{"formula": "Rb3KCl4", "sg": "Pm-3m", "xc": "r2SCAN+rVV10", "shortest K–Cl bond length [angstrom]": 3.24, "shortest Rb–Cl bond length [angstrom]": 3.24}
{"formula": "Mn2GaN", "sg": "C2/m", "xc": "r2SCAN", "unscreened Drude plasma energy [eV]": 3.71, "lowest principal unscreened plasma frequency [eV]": 3.06, "lowest plasmon energy [eV]": 12.62, "localized surface plasmon resonance quality factor −ε1/ε2 at 633 nm": 0.17, "solar absorptance αs (opaque) [%]": 40, "daylight transmission at 10 nm thickness [%]": 25}